Calculated properties

* InGaZnO4 (R3m) doped with aluminum to 4.9×10²⁰ atoms/cm³ (4% of the zinc sites), crystal with Ga and Zn in separate layers, periodic array of neutral dopants, at the undoped r2SCAN lattice, no spin-orbit coupling: LAK on r2SCAN geometries (remark: not checked against measurements) folding-corrected band slope dE/dk at the Fermi surface relative to the undoped band's 1, Bloch character of the unfolded band at the Fermi energy 99 %, contribution of aluminum orbitals to the band on the Fermi surface (FS) 0.2 %, Fermi-surface band character from the original atom on the dopant site, before substitution 0.4 %
* single Rh adatom on a free-standing pristine hexagonal SiO2 bilayer, where it lands, in a periodic sheet of 84 atoms: HSE06+rVV10 on r2SCAN+rVV10 geometries energy of the highest occupied state referenced to the atom-side vacuum level -4.47 eV, E_LUMO vs. vacuum level on the side with the atom -2.47 eV
* amorphous SiO2 with 4.1 OH per nm², reaction O-[C5H13O2Si]* + MoCl5 → O-MoCl4* + [C5H13O2Si]Cl at a full inhibitor layer of trimethoxy(propyl)silane (bound by Si(nPr)(OMe)3 + H* → SiC5H13O2* + CH4O; 2.8 per nm²), less one molecule per cell,, 1.45 nm² cell: r2SCAN+rVV10 (remark: not checked against measurements; one patch of a glass that a learned potential made; the slab has a lower form) apparent barrier (transition state vs. separated reactants) 1.29 eV, reaction barrier from the adsorbed state 2.45 eV, reaction energy with the products still adsorbed, referenced to the separated reactants -0.31 eV, E(separated products) − E(separated reactants) 0.23 eV
* gas-phase reaction WO2Cl2 + HF → WO2FCl + HCl: transition-state theory on CCSD(T)//PBE0-D3(BJ) (remark: not checked against measurements; the barrier from the reactants' complex may be much higher) base-10 logarithm of the per-molecule reaction rate in s⁻¹ at 200 °C and p(co-reactant) = 100 Pa -2.5, base-10 logarithm of the per-molecule reaction rate in s⁻¹ at 300 °C and p(co-reactant) = 100 Pa -1.6, base-10 logarithm of the per-molecule reaction rate in s⁻¹ at 400 °C and p(co-reactant) = 100 Pa -1.0
* clean TiSi2(001) with the C54 structure, MoO2Cl2 adsorbed on a full inhibitor layer of 3-hexyne (bound by hexyne → C6H9* + H*; 2.6 per nm²), 1.57 nm² cell: transition-state theory on optB88-vdW//r2SCAN+rVV10 (remark: not checked against measurements; the slab has a lower form; with estimated vibrations) Ea(molecular desorption, 400 °C) in the Arrhenius rate law 2.88 eV, common logarithm of k_des in s⁻¹ for the molecularly adsorbed species leaving intact at 250 °C -8.6, common logarithm of k_des in s⁻¹ for the molecularly adsorbed species leaving intact at 400 °C -2.3, common logarithm of k_des in s⁻¹ for the molecularly adsorbed species leaving intact at 550 °C 1.6
* bare Ru(0001) surface, reaction Ru(PhEt)(Et-chd) → Ru(PhEt)* + Et-chd* (Ru(PhEt)(Et-chd) = (1-ethyl-1,4-cyclohexadiene)(ethylbenzene)ruthenium) at a full inhibitor layer of acetic acid (bound by AcOH → C2H3O2* + ½ H2; 7.6 per nm²), less one molecule per cell,, 1.57 nm² cell: rev-vdW-DF2//r2SCAN+rVV10 (remark: not checked against measurements; a surface atom is drawn up, over an unknown barrier; from a constrained structure, not a true saddle; its electronic state is in doubt) apparent barrier (transition state vs. separated reactants) 7.34 eV, reaction barrier from the adsorbed state 7.86 eV, inhibitor-induced shift in transition-state energy (inhibited minus uninhibited surface, each at its best site) 9.00 eV
* vacuum-separated HfO2 (010) slab containing 6 cation planes and constructed from the non-centrosymmetric orthorhombic structure (space group Pca2_1), polar axis c, with 2 × (O replaced by 2 F) on each face per 26 Å² cell: one-shot HSE06 on r2SCAN+rVV10 orbitals and geometries (remark: not checked against measurements) surface energy (mean of both faces, relative to the crystal and free HF and H2O at 0 K) -1.03 J/m², total energy referenced to the monoclinic (P21/c) bulk crystal and isolated HF and H2O at T = 0 K -209.9 meV per cation, E_rel of the parent crystal (reference: bulk monoclinic P21/c) 71.9 meV per cation, total-energy change per oxygen atom of the bare film replaced by 2 F, with uptake of HF and release of H2O (exothermic if negative) -2.434 eV, ionization energy shift with respect to the bare film (referenced to the bulk band edge, average of both faces) -0.17 eV
* amorphous In-Ga-Zn oxide (In:Ga:Zn = 5:1:6), O atom (bonded to 1 In, 2 Ga and 1 Zn; 2.88 Å from the defect) at an O vacancy holding one H (charge -1; as H on metal; the missing O was bonded to 1 In, 1 Ga and 1 Zn; nearest metals Ga at 1.8 Å, Zn at 2.1 Å, In at 2.7 Å, In at 3.0 Å and Zn at 3.0 Å): LAK on r2SCAN geometries (remark: such values missed their lab check; a learned potential made the glass; it may ionize in a larger cell; metals trap two of the electrons, and in HSE06 such forms are almost never as stable as charge +1; includes a lasting rearrangement of the glass) oxygen-17 quadrupolar coupling C_Q 2.75 MHz
* isolated neutral Si–Co atom pair, lowest electronic state found, relative to the separate atoms: scalar-relativistic PBE0 (remark: not checked against measurements) interaction potential at an internuclear distance of 1.1 Å 32.08 eV, interaction potential at an internuclear distance of 1.2 Å 19.56 eV, interaction potential at an internuclear distance of 1.3 Å 11.74 eV, interaction potential at an internuclear distance of 1.4 Å 6.751 eV, interaction potential at an internuclear distance of 1.5 Å 3.227 eV, interaction potential at an internuclear distance of 1.6 Å 0.905 eV
* Al3Ni2 [P-3m1], randomly distributed substitutional Al on Ni sites, 6.0 per 100 lattice sites, or 15% of the Ni sites, atoms at rest, averaged over directions: r2SCAN + Kubo-Greenwood on PBEsol geometries (remark: not checked against measurements) electrical resistivity in the T → 0 limit 36.1 micro-ohm cm, ratio of residual resistivity ρ0 to defect content 6.0 μΩ cm per % of sites
* interstitial F in amorphous InGaZnO4 of low density (4.75 g/cm³), at a site where it rests at charge -1 as a fluoride ion, with F bonded to In at 2.16 Å, In at 2.24 Å, Fermi level at the conduction band minimum, against ½F2: DFT (r2SCAN) (remark: a learned potential made the glass; not checked against measurements; one site in one model) defect formation energy E^f[X^q] for q = -1 -3.31 eV
* one Ga atom on free-standing monolayer 1H-MoS2 with a 21.8° tilt boundary of pentagons and heptagons, with Mo-Mo bonds: r2SCAN+rVV10 (remark: not checked against measurements; assumes that the spin changes freely; leaving the opening costs more) penetration barrier through the sheet from the landing site 0.40 eV